[r2SCAN meta-GGA] Sc5CuZn4 in P4/mmm, (101) surface, 9.6 Å film: surface energy = 1.67 J m-2
[TPSS] CuMn2Sn2 in Pmma: D(E) averaged from about 0.4 eV below to about 0.4 eV above EF = 0.626 states/eV per atom, near-EF spin polarization = -22.91 %, highest spin moment of any atom = 2.982 μ_B
[r2SCAN+D3(BJ)] rhombohedral Sb2SSe2 in R3m, 2D sheet, 2-layer (remark: doubtful): valence band maximum below the vacuum level = 5.88 eV
[HSE06 hybrid DFT] hexagonal LaIrZn in P-6m2: calculated energy band gap = 0.00 eV
[TM] rhombohedral Nb2Cr3Al in R-3m, Al_Nb^{0}, 24-site supercell: D(E) averaged from about 0.4 eV below to about 0.4 eV above EF = 0.766 states/eV per atom
[HSE06 hybrid DFT] Ca5Zn4Ga in P4/mmm, (101) surface, 10.6 Å film: calculated energy band gap = 0.00 eV
[r2SCAN meta-GGA] tetragonal Fe2NiAs in I4/mmm, P_As, 1 of 9 replaced: cell parameter a = 3.518 Å, length of lattice vector c = 7.793 Å, avg. dopant–NN distance (12 neighbors) = 2.539 Å, ΔV/V (per-atom volumes) = -0.908 %
[DFT-LDA] monoclinic HgGeSe in P21/m, (010)-oriented surface, 7.9 Å thick film: valence band maximum below the vacuum level = 4.79 eV
[MACE-MPA-0 (machine-learned potential)] monoclinic ordered Mn2Co4AlSn0.5Si0.5 in C2/m: vt (polycrystal) = 3.432 km/s, elastic-constant Debye temperature TD = 497.9 K
[HSE06 hybrid DFT] tetragonal TiTaWRu in P4mm, Hf_Ti, 1 of 8 replaced: D(E) averaged from about 0.4 eV below to about 0.4 eV above EF = 0.448 states/eV per atom
[HSE06 hybrid DFT] monoclinic Cd2Zn4S5Se in Cm, V_Cd^{0} (next to 2 S and 2 Se), pure-element reservoirs, 36-atom supercell: defect formation enthalpy ΔHf = 3.37 eV
[DFT (PBEsol)] W in Im-3m: D(E) averaged from about 0.4 eV below to about 0.4 eV above EF = 0.539 states/eV per atom
[DFT (PBEsol)] monoclinic Al3BNP3 in Cm, (010)-oriented surface, 5.2 Å thick film: valence band maximum below the vacuum level = 5.20 eV
[SOGGA] BaAu3Ge in P4/nmm: enthalpy of formation = -0.51 eV atom⁻¹
[HSE06 hybrid DFT] orthorhombic TiTa2Mo in Immm, (010)-oriented surface, 4.6 Å thick film (remark: doubtful: it includes the strain energy of another functional's geometry): surface energy = 2.55 J m-2
[r2SCAN meta-GGA] monoclinic ordered Sn0.5Ge0.5SSe in P21/m, 2D sheet, 2-layer (remark: doubtful): effective mass of electrons = 0.32 m₀
[DFT (PBEsol)] tetragonal KAuC2 in P4/mmm, (110)-oriented surface, 12.0 Å thick film: surface energy = 0.15 J m-2
[DFT (PBEsol)] monoclinic La3FeAu in C2/m, (010)-oriented surface, 7.7 Å thick film: D(E) averaged from about 0.2 eV below to about 0.2 eV above EF = 1.065 states/eV per atom, highest spin moment of any atom = 0.000 μ_B
[r2SCAN meta-GGA] tetragonal ScRu2Ge2 in I4/mmm, Ga_Ge, doped with 10% gallium: cell parameter a = 4.202 Å, length of lattice vector c = 9.546 Å, avg. dopant–NN distance (5 neighbors) = 2.435 Å, ΔV/V (per-atom volumes) = 0.164 %
[N12] rhombohedral FeGa in R-3m: D(E) averaged from about 0.4 eV below to about 0.4 eV above EF = 0.794 states/eV per atom, near-EF spin polarization = -34.79 %, highest spin moment of any atom = 2.123 μ_B
[rev-vdW-DF2] Sn2PtSe6 in R-3, sheet, 1 layer (remark: doubtful: two programs disagree under rev-vdW-DF2): calculated energy band gap = 1.41 eV
[DFT (PBEsol)] tetragonal TaIrNiZn in I-4m2, Cu_Ir, 1 of 8 replaced: D(E) averaged from about 0.4 eV below to about 0.4 eV above EF = 0.540 states/eV per atom
[GAM] orthorhombic Ru2Si in Pnma, Mn_Si, 1 of 8 replaced (remark: doubtful: it includes the strain energy of another functional's geometry): energy of substitution = 3.00 eV
[LDA+U] α-GeTe in R3m, Fe substituting for Ge, 12.5% Fe (remark: doubtful: the run may have ended in a false, metastable or unconverged electronic or spin state): net spin magnetisation per cell = 0.000 μ_B, highest spin moment of any atom = 0.000 μ_B
[HSE06+D3] rhombohedral SbSeCl in R-3m, 2D sheet, thickness 1 layer: mean nearest-neighbour (NN) spacing = 2.791 Å, vertical height h between the lowest and highest atoms = 3.213 Å, cell parameter a = 3.979 Å
[HSE06 hybrid DFT] Pd in Fm-3m: calculated energy band gap = 0.00 eV; vs experimental value: band gap = 0 eV (a metal, no gap)
[DFT (PBEsol)] In7GaPAs7 in P1, neutral As vacancy (site 2 of 7), 32-atom cell, from the pure elements: defect formation enthalpy ΔHf = 2.36 eV
[HSE12] orthorhombic SrSnS2 in Pmn21, (010)-oriented surface, 11.8 Å thick film (remark: doubtful: it includes the strain energy of another functional's geometry): surface energy = 0.34 J m-2
[r2SCAN+rVV10] tetragonal Hf2FePtSb2 in I-42d: enthalpy of formation = -0.75 eV atom⁻¹
[PET-OMat-S (machine-learned potential)] rhombohedral Co4ZnGa3 in R-3m, (10-10)-oriented surface, 4.6 Å thick film: surface energy = 1.47 J m-2
[DFT-LDA] tetragonal AgCu3Zn4 in P4/mmm, V_Zn^{0}, pure-element reservoirs, 32-atom supercell (remark: doubtful: it includes the strain energy of another functional's geometry): defect formation enthalpy ΔHf = 1.88 eV
[HSE06 hybrid DFT] tetragonal SrPtAuSn2 in P4/nmm, (100)-oriented surface, 7.0 Å thick film (remark: doubtful: it includes the strain energy of another functional's geometry): surface energy = 0.82 J m-2